Calculated properties

When AlLuLa2O6 (P-6m2, No. 187) is calculated with DFT-PBE, the theoretical band gap is 3.29 eV. When Ni3N (P6322, No. 182) ((0001) in-plane biaxial strain of +1%) is calculated with PET-OMat-S (machine-learned potential), the mean atomic volume is 9.9 Å3/atom. We ran DFT-PBE on Rh3Pd (Pm-3m, No. 221) (remark: doubtful) and found that its average electron speed at the Fermi level is 2.950 10⁵ m/s. When Ru2TaTi (P4/mmm, No. 123) is calculated with DFT-PBEsol, the lattice parameter a is 3.073 angstrom, the lattice parameter c is 6.255 angstrom, the volumetric mass density is 12.12 g cm⁻³, the average nearest-neighbor distance is 2.660 angstrom, the minimum distance from Ti to its nearest neighbors is 2.643 angstrom and the longest Ti–neighbour distance in the first coordination sphere is 2.643 angstrom.